First-principles data

Compound, Method, Shortest bond from adsorbate Al to surface Rh [Å], Shortest bond from adsorbate Al to surface Al [Å], Shortest bond from adsorbate C to surface Rh [Å], Shortest bond from adsorbate N to surface Al [Å], Longest C-C bond length within the adsorbate [Å], Al-C bond length within the adsorbate [Å]
Al(CH2CHCH2)(N(CH3)2)/RhAl(110) (Al/Rh termination), rev-vdW-DF2, 2.47, 2.72, 2.46, 2.11, 1.45, 2.07